Q: What does PBE give for a neutral indium-on-aluminum antisite defect (site 2 of 3) in In2GaAl3N6 in #156 (36-site supercell)?
A: The theoretical widest gap in the density of states around E_F is 0.804 eV and the theoretical energy of the lowest unoccupied state relative to the highest occupied state is 0.804 eV.

Q: What does PBE+D3 give for a neutral indium-on-aluminum antisite defect (site 2 of 3) in In2Al3As5 in #8 (30-site supercell, all Δμ = 0 relative to the elemental phases) (remark: doubtful: it includes the strain energy of another functional's geometry)?
A: The energy of formation is 0.52 eV.

Task: estimate the r²SCAN result for copper substituting for zinc (site 7 of 7) in MgZn7O8 in #6 (with 14.3% copper).
Answer: total spin magnetic moment of the cell 1 μ_B and largest on-site spin moment 0.632 μ_B

Q: What does PBEsol+D3(BJ) give for S substituting for Br in Cs2ClBr in R-3m (1 in 7) (remark: doubtful: it includes the strain energy of another functional's geometry)?
A: The substitutional energy is 3.34 eV.

Task: estimate the PBE result for a 2D sheet of SnGeSb4Te8 in #12 (2-layer slab).
Answer: ionization energy 4.38 eV

Task: estimate the r²SCAN+SOC result for gallium substituting for aluminum (next to 8 Al, 1 Nb, 1 Ti and 2 W) in TiNbW2Al12 in #69 (1 out of 24).
Answer: electronic density of states near the Fermi level (within about 0.4 eV) 0.269 states/eV per atom

Q: What does PBE give for GeSi2N4 in #6 (remark: doubtful)?
A: The E_form is -0.73 eV/atom.

Q: What does PBE give for a (010)-oriented Li2CrO3 surface in #9 (t_film = 4.2 Å) (remark: doubtful: the gap is so narrow that the bands may be crossed or inverted)?
A: The theoretical E_g is 0.10 eV.

Task: estimate the PBEsol result for a neutral tungsten-site vacancy in C11b WSi2 (supercell of 27 atoms, under silicon-rich conditions).
Answer: energy of formation 2.06 eV

Q: What does MACE-MPA-0 (machine-learned potential) give for a neutral Ge-on-Si antisite in Si4Ge3C in P-42m (under -3% of biaxial strain in the (001) plane, 32-atom cell, from the pure elements)?
A: The energy of formation is 0.05 eV.

Q: What does PBE give for TaNbN2 in Pmm2?
A: The electronic density of states near the Fermi level (within about 0.4 eV) is 0.091 states/eV per atom.

Task: estimate the PBEsol result for neutral interstitial hydrogen in BaSrBiCl in #123 (32-site supercell).
Answer: maximum host-atom displacement 0.407 angstrom

Q: What does SevenNet-l3i5 (machine-learned potential) give for a (11-20)-oriented Mg2CdZnO4 surface in #156 (t_film = 6.6 Å)?
A: The E_surf is 0.93 J/m2.

Task: estimate the PBE result for a (001)-oriented PdNiGeSi surface in #11 (t_film = 6.0 Å).
Answer: theoretical E_g 0.00 eV

Q: What does HSE06 give for a 2D sheet of rhombohedral CrBr3 (2-layer slab)?
A: The largest on-site spin moment is 3.107 μ_B.

Task: estimate the PBEsol result for a (010)-oriented Sc3InAlN5 surface in #8 (t_film = 6.7 Å).
Answer: E_vac − E_CBM 2.55 eV

Q: What does r²SCAN give for the (100) surface of Mg2SnO4 in Pbam (10.4 Å film)?
A: The ionization energy is 6.83 eV.

Task: estimate the optB88-vdW result for a neutral platinum-site vacancy (site 1 of 2) in CoPt2Ni in #10 (32-site supercell, all Δμ = 0 relative to the elemental phases) (remark: doubtful: it includes the strain energy of another functional's geometry).
Answer: energy of formation 1.45 eV

Q: What does PBE give for Cd4S3Te in Amm2?
A: The cell parameter a is 4.319 angstrom, the cell parameter along the b axis is 8.646 angstrom and the lattice parameter c is 12.19 angstrom.

Task: estimate the MACE-MPA-0 (machine-learned potential) result for a neutral Br-on-I antisite (next to 2 Cs and 4 Rb) in Cs3Rb2Br2I3 in I4/mmm (30-atom cell, from the pure elements).
Answer: energy of formation -0.45 eV

Q: What does PBE give for a (10-10)-oriented HfZr surface in #166 (t_film = 5.4 Å)?
A: The E_surf is 1.72 J/m2.

Task: estimate the WC result for a neutral nitrogen self-interstitial in β-GaN (32-site supercell).
Answer: total spin magnetic moment of the cell 1 μ_B and largest on-site spin moment 0.386 μ_B

Task: estimate the GFN1-xTB (tight binding) result for CSi3 in #156.
Answer: electronic density of states near the Fermi level (within about 0.4 eV) 0.112 states/eV per atom

Q: What does PET-MAD-S 1.6+D3(BJ) (machine-learned potential) give for bromine substituting for sulfur (site 4 of 7) in Sn4S7Se in #1 (1 out of 14)?
A: The substitutional energy is -0.31 eV.